Simulation summary

Calculations on Tl2O (space group R-3m) with r2SCAN meta-GGA yield a calculated band gap of 0.94 eV.